formula; space group; case; functional; remark; result
low-density amorphous structure of InGaZnO₄ at 5.53 grams per cubic centimetre; -; O atom (bonded to 3 In and 1 Ga at 1.86 to 2.29 Å), quenched structure 1, no defects; r2SCAN; "such values missed their lab check; a learned potential made the glass"; "quadrupole coupling C_Q of ¹⁷O -2.58 MHz; field-gradient asymmetry η 0.70"
intermediate IM2 in the attack of HF on SiH₂(OH)-GeH₃ (a molecular model of SiGe) leading to Si–Ge cleavage in water; -; "3 further explicit waters, etchant at 1 mol/L, associative path; at this point: with the bond broken and a new group on the center"; B3LYP-D4/C-PCM; -; "Si-Ge distance (bond to the leaving group) 4.315 Å; Si-F distance (new bond) 1.627 Å; angle between the new bond and the bond to the leaving group 93 degrees"
O vacancy with added N near the interface of amorphous HfO2 on monolayer WSe2; -; a-HfO₂ side of interface 1, d = 2.0 Å; HISS; "one site in one model; the defect moves or rebonds away from this site; includes a wider rearrangement of the stack; a lower structure may be missing; not checked against measurements"; "binding energy (positive if bound) relative to a free N atom (Fermi level at the VBM of monolayer WSe2) 2.82 eV; binding energy (positive if bound) relative to a free N atom (Fermi level at mid-gap of monolayer WSe2) 5.11 eV; binding energy (positive if bound) relative to a free N atom (Fermi level at the CBM of monolayer WSe2) 7.84 eV"
organosilicate glass (SiCOH) with CH2 as a quarter of its bridges (modelled as Si32C16O48H32); -; one CO molecule, at one cell's lowest site, centred 2.76 Å from the nearest atom of the undisturbed glass, closest contact O to H 2.49 Å; PBE0-D3(BJ) on r2SCAN+rVV10 geometries; "not checked against measurements; the glass is a bond-switching model"; solution energy (from the free gas, negative if bound) -0.32 eV
indium arsenide; F4̄3m; C substituting for In at the (111) coherent twin boundary, rotational twin, defect charge q = +1; HSE06 on r2SCAN geometries; not checked against measurements; "segregation energy (on the site nearest the fault plane, negative if bound, from the side of the polar fault on which the guest's energy is lower) 0.036 eV; segregation energy (on the lowest site near the fault, negative if bound, from the side of the polar fault on which the guest's energy is lower) -0.038 eV"
amorphous Ga-Zn oxide (Ga:Zn = 2:1); -; O atom (bonded to 1 Ga and 2 Zn at 1.82 to 1.99 Å) (the lower in coupling of 2 such), defect-free, quenched sample 1; LAK on r2SCAN geometries; "such values missed their lab check; a learned potential made the glass"; quadrupole coupling C_Q of ¹⁷O -3.86 MHz
N vacancy with added H near the interface of pseudomorphic Al0.25Ga0.75N on GaN(0001); -; in the GaN, 1.6 Å away from interface 1 with Al₀.₂₅Ga₀.₇₅N, gallium face (0001); TASK; "one site in one model; a metastable level in HSE06; the passivant doesn't stay bonded at the defect; its depth differs with its charge; the same calculation in HSE06 missed its lab check"; transition level above valence band of GaN (+2/+1) 2.14 eV
amorphous In-Zn-O with In:Zn = 1:1; -; "O atom (bonded to 3 In and 1 Zn; 2.74 Å from the defect) at interstitial H (charge +1; as a hydroxyl; nearest metals Zn at 2.2 Å, Zn at 2.4 Å, Zn at 2.5 Å, In at 2.6 Å and In at 2.7 Å)"; r2SCAN; "not checked against measurements; a learned potential made the glass; includes a lasting rearrangement of the glass; without the cell's charged background, about 0.2 eV higher per unit of positive charge; with the core hole its sign may differ"; "initial-state O 1s binding-energy shift (relative to its element's mean in the defect-free film) 0.45 eV; initial-state O 1s binding-energy shift (relative to the same atom without the defect) 0.04 eV"